Simulation summary

amorphous In2O3, In atom (with a share of the trapped electrons; neighbours O at 2.09, 2.14, 2.21 and 2.22 Å; nearest metal In at 3.16 Å; 4.34 Å from the defect) at interstitial H (charge -1; as a hydroxyl; nearest metals In at 2.5 Å, In at 2.7 Å, In at 2.8 Å, In at 2.9 Å and In at 2.9 Å)
functional: HSE06 on r2SCAN geometries
remark: such values missed their lab check, which had only other elements; a learned potential made the glass; it may ionize in a larger cell; metals trap two of the electrons, and in HSE06 such forms are almost never as stable as charge +1; includes a lasting rearrangement of the glass
¹¹⁵In quadrupolar coupling constant C_Q: 235 MHz
EFG asymmetry parameter η: 0.30

Nb(CH3)3Cl2 + SiCl2 → Nb(SiCl3)(CH3)3Cl (insertion, gas phase)
functional: collision-limit rate theory on ωB97M-V//ωB97X-D3(BJ)
remark: this method missed its lab check on rates; no saddle was found, and the real rate may be far lower; may be far slower at low pressure
base-10 logarithm of an upper limit to the limiting high-pressure rate constant k_∞ in cm³ molecule⁻¹ s⁻¹ at 100 °C: -9.6
base-10 logarithm of an upper limit to the limiting high-pressure rate constant k_∞ in cm³ molecule⁻¹ s⁻¹ at 200 °C: -9.5
base-10 logarithm of an upper limit to the limiting high-pressure rate constant k_∞ in cm³ molecule⁻¹ s⁻¹ at 300 °C: -9.5
base-10 logarithm of an upper limit to the limiting high-pressure rate constant k_∞ in cm³ molecule⁻¹ s⁻¹ at 400 °C: -9.5

a single Zr adatom on bare TaC(100)
functional: r2SCAN+rVV10
shortest interatomic distance to C at the equilibrium adsorption site (lowest in energy): 2.06 Å
z_ad − z_top(clean) at the lowest-energy site: 2.01 Å
q_Bader at the most stable adsorption site: 0.76 e
size of the adatom's Hirshfeld spin moment at its lowest-energy binding site: 0.89 μ_B

hydrogenated silicon-rich silicon nitride (SRN, a-SiN:H, H atomic fraction 13%) represented by Si52N56H16, reaction Si-H + HCl → Si-Cl + H2 of one molecule with one Si-H bond, at one 1.5 Å bond picked for a low transition state and for a low product, with the attacked Si bonded to 1 H, 2 N and 1 Si, and the leaving H to 1 Si
functional: PBE0-D3(BJ) on r2SCAN+rVV10 geometries
remark: barely checked against measurements; the glass is a bond-switching model; probably about 0.2 eV too low, to judge by coupled cluster on molecules
transition-state energy relative to the gas-phase molecule and pristine glass: 0.18 eV
E_TS − E(lowest state of the molecule beside the bond): 0.59 eV

one Nb atom filling a monovacancy 2.3 Å beneath the Ru(10-11) surface
functional: BEEF-vdW on rescaled rev-vdW-DF2 geometries
remark: the same calculation in rev-vdW-DF2 missed its lab check on pure metals
substitutional formation energy E_form (Nb supplied by solid niobium, Ru removed to solid ruthenium): -0.91 eV
solute segregation energy (zero at the corresponding site 4.4 Å deep, negative where this site is more stable): -0.28 eV

amorphous oxide with a metal composition of In:Ga:Zn = 1:3:2, O atom (bonded to 1 In, 1 Ga and 2 Zn at 1.83 to 2.16 Å), melt-quench model no. 6, without defects
functional: HSE06 on r2SCAN geometries
remark: such values missed their lab check; a learned potential made the glass
C_Q (e²qQ/h) of ¹⁷O: -2.54 MHz

clean (211)-oriented tungsten surface, recoil ejection of W from the surface, W given momentum along the outward surface normal, 8 W-W bonds to the rest of the surface, no atom above it, 0.98 nm² cell, 0 K
functional: PBEsol on r2SCAN geometries
remark: the same calculation in r2SCAN missed its lab check on differences between elements' cohesive energies; the free atom's calculated spin isn't the real one's
energy cost of removing a neutral tungsten atom with all atomic positions fixed: 10.81 eV

4H-silicon carbide, Mg-B pair (MgSi–BSi), kk configuration on Si sites, total magnetic moment 3 μ_B for q = 0 and 2 μ_B for q = -1, metastable configuration for q = -1
functional: DD-r2SCAN
remark: the spin is unsure
E(0/1−) - E_VBM: 0.81 eV
E_CBM - E(0/1−): 2.69 eV

α-cristobalite SiO2(101) with 4.9 single silanols per nm², reaction O-Cr(acac)2* + H2O → O-Cr(OH)(acac)* + Hacac (co-reactant's ligand exchange; following O-H* + Cr(acac)3 → O-Cr(acac)2* + Hacac; the grafted Cr is bonded to one O and one OH of the surface), 1.63 nm² cell
functional: RPBE//r2SCAN+rVV10
remark: not checked against measurements
reactant adsorption energy (negative if bound): -0.38 eV
energy of the separated products relative to the separated reactants: 1.06 eV
reaction energy ΔE, separated reactants → separated products, at the most favorable site found: 0.68 eV
ΔE_rxn from the separated reactants to the adsorbed products, prior to desorption: 0.66 eV
energy needed to release the adsorbed product into the gas phase: 0.41 eV

(V_O + 2H) defect near the interface of Si4O5N2 with the Si(001) substrate, in the amorphous Si4O5N2, 1.5 Å away from interface 1
functional: HISS
remark: one site in one model; shallow levels aren't counted
single stable charge state over the full range of E_F in the Si gap: 0.00 e

monoclinic hafnia (P21/c), Sr-S pair (SrHf–SO), charge -2, on the O site with 3 Hf at 2.04 to 2.14 Å, atom: Hf with 6 O at 2.03 to 2.23 Å and 1 S at 2.42 Å, 2.4 Å from the defect
functional: r2SCAN ΔSCF
remark: such values missed their lab check, which had only other elements; the frozen core may make Hf's shifts 10 to 20% too large
Hf 4f XPS chemical shift relative to the defect-free host: -0.69 eV
initial-state component of the hafnium 4f XPS chemical shift, referenced to the defect-free host: -0.50 eV
final-state contribution to the Hf 4f core-level shift relative to the perfect crystal: -0.19 eV

bilayer of boron phosphide on MoSSe (S-Mo-Se from the bottom) sliding from AbA Ba to AbA Cb stacking, anion positions in capital letters, lowest plane first, strained to remove the lattice mismatch
functional: rev-vdW-DF2
remark: not checked against measurements
in-plane lattice constant: 3.218 Å
change in the electrostatic potential rise from the vacuum below to the vacuum above: 85.3 mV
out-of-plane 2D switchable polarisation (magnitude of ΔP_z/2): 0.378 pC/m

Si(001)-(2×1) with no spectator adsorbates around the reaction site, reaction SiCl2* → SiCl* + Cl* (decomposition of an adsorbed fragment; the group's Cl moves to a surface Si atom that is bonded to its site) bridging neighbouring atoms of two dimers in one row (Si and Si), A = 2.36 nm² per surface cell
functional: transition-state theory on rev-vdW-DF2//r2SCAN+rVV10
remark: r2SCAN+rVV10 missed its lab check on barriers; a state with two lone dangling bonds may have a lower, spin-polarized form
log₁₀ of the first-order rate constant for barrier crossing at 400 °C, in s⁻¹: 10.5
log₁₀ of the first-order rate constant for barrier crossing at 600 °C, in s⁻¹: 11.0
log₁₀ of the first-order rate constant for barrier crossing at 800 °C, in s⁻¹: 11.2
log₁₀ of the first-order rate constant for barrier crossing at 1000 °C, in s⁻¹: 11.4

the gas-phase oxidative addition IrH(PF3)3 + HI → IrH2I(PF3)3
functional: r2SCAN-D4//ωB97X-D3(BJ)
remark: the same calculation in ωB97M-V missed its lab check on transition metals' reaction enthalpies
enthalpy change of the reaction at 298 K: -164.6 kJ mol⁻¹

bare InP(110), F atom (in F5W; bonded to W; F-W 1.88 Å) of the adsorbed product of the step WF6 → WF5* + F*, coverage 0.68 per nm²
functional: r2SCAN on r2SCAN+rVV10 geometries
remark: the product may have lower forms
Bader atomic charge q(F) in the electronic ground state: -0.59 e

gallium nitride (GaN), P-Cd pair (PN–CdGa), charge 0, spin 1/2, about Cs symmetry, nucleus: Cd with 3 N at 2.12 to 2.13 Å and 1 P at 2.42 Å, part of the defect, 2.42 Å from the atom with the most spin
functional: r2SCAN on HSE06 geometries
remark: the isotropic part lacks core polarization
¹¹¹Cd isotropic hyperfine coupling constant: 261 MHz
axial hyperfine parameter b of ¹¹¹Cd (defined by A∥ = a + 2b): -71.2 MHz